3C-silicon carbide | PBE+D3(BJ) (remark: doubtful: it includes the strain energy of another functional's geometry) | E − E(P63mc): 0.50 meV per atom